Q: What does r²SCAN give for TiV2Rh (F-43m)?
A: The ε″ (interband, 0.5 eV) is 90, the ε″ (interband, 0.75 eV) is 54, the ε″ (interband, 1 eV) is 46, the ε″ (interband, 1.25 eV) is 39, the ε″ (interband, 1.5 eV) is 39 and the ε″ (interband, 2 eV) is 32.

Task: estimate the r²SCAN result for Ga2Pd4Y (P4_2/mnm, tetragonal).
Answer: ε″ (interband, 3 eV) 11 and ε″ (interband, 5 eV) 5.5

Task: estimate the r²SCAN result for Ru2La2B2C (C2/m, monoclinic).
Answer: ε″ (interband, 3 eV) 13 and ε″ (interband, 5 eV) 8.1

Q: What does r2SCAN+rVV10 give for NiTeSe (Cm, monoclinic)?
A: The ε″ (interband, 3 eV) is 9.5 and the ε″ (interband, 5 eV) is 3.7.

Task: estimate the r²SCAN result for Co6TbGe6 (P6/mmm, hexagonal).
Answer: ε″ (interband, 0.5 eV) 62, ε″ (interband, 0.75 eV) 57, ε″ (interband, 1 eV) 39, ε″ (interband, 1.25 eV) 30, ε″ (interband, 1.5 eV) 24 and ε″ (interband, 2 eV) 17

Q: What does r²SCAN give for AgYLa (Cmcm, orthorhombic)?
A: The ε″ (interband, 3 eV) is 7.7 and the ε″ (interband, 5 eV) is 5.0.

Q: What does r²SCAN give for Rh5Y2GeB2 (P4/mbm, tetragonal)?
A: The ε″ (interband, 0.5 eV) is 58, the ε″ (interband, 0.75 eV) is 48, the ε″ (interband, 1 eV) is 31, the ε″ (interband, 1.25 eV) is 24, the ε″ (interband, 1.5 eV) is 19 and the ε″ (interband, 2 eV) is 18.

Q: What does r²SCAN give for Ir3SrSi2 (Imma, orthorhombic)?
A: The ε″ (interband, 3 eV) is 11 and the ε″ (interband, 5 eV) is 6.0.

Q: What does r²SCAN give for ZnNaRb2F6 (Fm-3m, cubic)?
A: The ε″ (interband, 0.5 eV) is 0.34, the ε″ (interband, 0.75 eV) is 0.18, the ε″ (interband, 1 eV) is 3.5, the ε″ (interband, 1.25 eV) is 1.5, the ε″ (interband, 1.5 eV) is 0.34 and the ε″ (interband, 2 eV) is 0.01.

Task: estimate the r²SCAN result for ZrTiRh4Zn2 (P4/mmm).
Answer: ε″ (interband, 3 eV) 21 and ε″ (interband, 5 eV) 9.2

Task: estimate the r²SCAN result for Mg12RhIn3 (P4/mmm).
Answer: ε″ (interband, 3 eV) 7.9 and ε″ (interband, 5 eV) 1.7

Task: estimate the r²SCAN result for Al3BaGe2 (C2/m, monoclinic).
Answer: ε″ (interband, 0.5 eV) 38, ε″ (interband, 0.75 eV) 18, ε″ (interband, 1 eV) 20, ε″ (interband, 1.25 eV) 18, ε″ (interband, 1.5 eV) 16 and ε″ (interband, 2 eV) 23

Task: estimate the r²SCAN result for LaPdAuSn (P-6m2).
Answer: ε″ (interband, 0.5 eV) 91, ε″ (interband, 0.75 eV) 40, ε″ (interband, 1 eV) 30, ε″ (interband, 1.25 eV) 17, ε″ (interband, 1.5 eV) 13 and ε″ (interband, 2 eV) 12

Q: What does r²SCAN give for ScRh2In (Fm-3m)?
A: The ε″ (interband, 0.5 eV) is 43, the ε″ (interband, 0.75 eV) is 44, the ε″ (interband, 1 eV) is 40, the ε″ (interband, 1.25 eV) is 33, the ε″ (interband, 1.5 eV) is 30 and the ε″ (interband, 2 eV) is 12.

Q: What does r²SCAN give for AgPd3La2As4 (P-4m2, tetragonal)?
A: The ε″ (interband, 3 eV) is 12 and the ε″ (interband, 5 eV) is 7.1.

Q: What does r²SCAN give for RhRuHf2 (Fm-3m, cubic)?
A: The ε″ (interband, 0.5 eV) is 67, the ε″ (interband, 0.75 eV) is 29, the ε″ (interband, 1 eV) is 15, the ε″ (interband, 1.25 eV) is 15, the ε″ (interband, 1.5 eV) is 14 and the ε″ (interband, 2 eV) is 12.

Q: What does r²SCAN give for NiIr3Zn4 (I4/mmm)?
A: The ε″ (interband, 0.5 eV) is 60, the ε″ (interband, 0.75 eV) is 33, the ε″ (interband, 1 eV) is 20, the ε″ (interband, 1.25 eV) is 16, the ε″ (interband, 1.5 eV) is 14 and the ε″ (interband, 2 eV) is 14.

Task: estimate the r²SCAN result for BiAu6Pd5 (Immm, orthorhombic).
Answer: ε″ (interband, 0.5 eV) 150, ε″ (interband, 0.75 eV) 71, ε″ (interband, 1 eV) 48, ε″ (interband, 1.25 eV) 36, ε″ (interband, 1.5 eV) 27 and ε″ (interband, 2 eV) 16

Q: What does r²SCAN give for BiPtPd2 (P4/mmm, tetragonal)?
A: The ε″ (interband, 3 eV) is 16 and the ε″ (interband, 5 eV) is 8.4.

Task: estimate the r²SCAN result for YbRu2Al10 (Cmcm).
Answer: ε″ (interband, 0.5 eV) 60, ε″ (interband, 0.75 eV) 36, ε″ (interband, 1 eV) 27, ε″ (interband, 1.25 eV) 28, ε″ (interband, 1.5 eV) 24 and ε″ (interband, 2 eV) 31

Q: What does r²SCAN give for MoHf (Imma, orthorhombic)?
A: The ε″ (interband, 0.5 eV) is 90, the ε″ (interband, 0.75 eV) is 51, the ε″ (interband, 1 eV) is 30, the ε″ (interband, 1.25 eV) is 25, the ε″ (interband, 1.5 eV) is 19 and the ε″ (interband, 2 eV) is 17.

Task: estimate the r²SCAN result for In5Cu2Y (Immm, orthorhombic).
Answer: ε″ (interband, 0.5 eV) 62, ε″ (interband, 0.75 eV) 69, ε″ (interband, 1 eV) 63, ε″ (interband, 1.25 eV) 54, ε″ (interband, 1.5 eV) 40 and ε″ (interband, 2 eV) 35

Q: What does r²SCAN give for Cu4RbP2 (R-3m, rhombohedral)?
A: The ε″ (interband, 0.5 eV) is 8.2, the ε″ (interband, 0.75 eV) is 5.9, the ε″ (interband, 1 eV) is 2.6, the ε″ (interband, 1.25 eV) is 1.1, the ε″ (interband, 1.5 eV) is 0.97 and the ε″ (interband, 2 eV) is 6.7.

Q: What does r²SCAN give for Zn3TiZr12 (P4/mmm, tetragonal)?
A: The ε″ (interband, 3 eV) is 14 and the ε″ (interband, 5 eV) is 6.7.

Q: What does r²SCAN give for ZnPtSr (P4/nmm, tetragonal)?
A: The ε″ (interband, 0.5 eV) is 47, the ε″ (interband, 0.75 eV) is 35, the ε″ (interband, 1 eV) is 23, the ε″ (interband, 1.25 eV) is 19, the ε″ (interband, 1.5 eV) is 22 and the ε″ (interband, 2 eV) is 22.

Q: What does r²SCAN give for Al2Zr3Sc (Pnma, orthorhombic)?
A: The ε″ (interband, 0.5 eV) is 71, the ε″ (interband, 0.75 eV) is 52, the ε″ (interband, 1 eV) is 40, the ε″ (interband, 1.25 eV) is 33, the ε″ (interband, 1.5 eV) is 30 and the ε″ (interband, 2 eV) is 23.

Task: estimate the r²SCAN result for VFe6Al (P4/mmm).
Answer: ε″ (interband, 3 eV) 18 and ε″ (interband, 5 eV) 6.7

Q: What does r²SCAN give for Zn2CuTa (P4mm, tetragonal)?
A: The ε″ (interband, 0.5 eV) is 55, the ε″ (interband, 0.75 eV) is 41, the ε″ (interband, 1 eV) is 26, the ε″ (interband, 1.25 eV) is 19, the ε″ (interband, 1.5 eV) is 15 and the ε″ (interband, 2 eV) is 13.

Task: estimate the r²SCAN result for Al3CoNb2 (P6_3/mmc, hexagonal).
Answer: ε″ (interband, 0.5 eV) 64, ε″ (interband, 0.75 eV) 49, ε″ (interband, 1 eV) 44, ε″ (interband, 1.25 eV) 34, ε″ (interband, 1.5 eV) 28 and ε″ (interband, 2 eV) 23

Q: What does r²SCAN give for Mg11La (I4_1/amd, tetragonal)?
A: The ε″ (interband, 3 eV) is 7.0 and the ε″ (interband, 5 eV) is 1.1.

Q: What does r²SCAN give for GaSr2Ge (Amm2, orthorhombic)?
A: The ε″ (interband, 0.5 eV) is 1.6, the ε″ (interband, 0.75 eV) is 6.9, the ε″ (interband, 1 eV) is 7.5, the ε″ (interband, 1.25 eV) is 12, the ε″ (interband, 1.5 eV) is 12 and the ε″ (interband, 2 eV) is 18.

Q: What does r²SCAN give for BaTa4O6 (P4/mmm)?
A: The ε″ (interband, 0.5 eV) is 3.4, the ε″ (interband, 0.75 eV) is 5.0, the ε″ (interband, 1 eV) is 2.9, the ε″ (interband, 1.25 eV) is 4.9, the ε″ (interband, 1.5 eV) is 7.7 and the ε″ (interband, 2 eV) is 9.2.